{"formula": "β2 phase of the otherwise clean GaAs(001)-(2×4) surface", "case": "reaction H* → H(g) (desorption of a radical) at a surface Ga atom at the trench's edge, nothing adsorbed on one neighboring As, simulation cell of 2.55 nm²", "xc": "r2SCAN+rVV10", "remark": "not checked against measurements", "desorption reaction energy [eV]": 1.84}